Calculated properties

amorphous LaAlO3, reaction Al-O + H2O → Al-OH + H-O of one molecule with one Al-O bond, at one 1.71 Å bond picked for a low transition state, with the attacked Al bonded to 4 O, and the leaving O to 1 Al and 2 La at angles of 128° and 130° to the bond, with the molecule beside it, before it reacts by r2SCAN+rVV10 (remark: a learned potential made the glass; other bonds change too) → distance between the attacked Al and the leaving O 1.74 Å, Al···O separation of the attacked centre and the guest molecule's O 3.12 Å, distance between the attacking molecule's oxygen and the transferring hydrogen 1.01 Å, r(leaving O···transferred H) 1.56 Å